Calculated properties

Sc3CuO [Cmcm], (110) surface, 6.3 Å film / r²SCAN / work function Φ 2.98 eV
tetragonal TaRuAu [I4mm, No. 107], (100) surface plane, 13.2 Å thin film / MGGAC / work function Φ 4.08 eV
monoclinic Na2Cu2CrTe4 [C2/m, No. 12], (010) surface plane, 7.9 Å thin film / LDA / work function Φ 4.47 eV
TaNb2VN4 [P3m1], (11-20) surface, 7.2 Å film / optPBE-vdW (remark: doubtful) / work function Φ 4.37 eV
rhombohedral Sc2SeS [R3m, No. 160], (11-20) surface plane, 5.5 Å thin film / GGA-PBEsol / work function Φ 3.33 eV
trigonal Mg2Pd3Sn [P-3m1, No. 164], (11-20) surface plane, 11.3 Å thin film / r²SCAN / work function Φ 4.28 eV
tetragonal NbAu2 [I4/mmm, No. 139], (001) surface plane, 18.1 Å thin film / r²SCAN+SOC / work function Φ 4.46 eV
VAl5, (10-10) film, about 13 Å thick ({11-20} on the underlying hexagonal axes), with Ga for the outermost Al / r²SCAN (remark: doubtful) / work function Φ 3.99 eV
tetragonal Au2CuIn [I4/mmm, No. 139], (100) surface plane, 8.3 Å thin film / LDA (remark: doubtful) / work function Φ 4.51 eV
Hf5S7Se3, As substitutional on S (AsS) (site 6 of 7) in a sheet, 1 out of 14 / GGA-PBEsol (remark: doubtful) / work function Φ 5.81 eV
trigonal NbTi2C3 [P-3m1, No. 164], (10-10) surface plane, 8.0 Å thin film / r²SCAN+SOC / work function Φ 4.00 eV
tetragonal ZnAl [P4/mmm, No. 123], (110) surface plane, 9.9 Å thin film / rev-vdW-DF2 / work function Φ 4.48 eV
NbV4W5 [P4/mmm], (110) surface, 6.5 Å film / r²SCAN+SOC / work function Φ 4.85 eV
tetragonal HfPdZn4 [P4/mmm, No. 123], (101) surface plane, 11.5 Å thin film / LDA / work function Φ 4.44 eV
tetragonal CaCu2Al2 [P4/nmm, No. 129], (100) surface plane, 8.3 Å thin film / LDA / work function Φ 4.05 eV
V2ZnN [P63/mmc], (10-10) surface, 9.9 Å film / r²SCAN / work function Φ 4.14 eV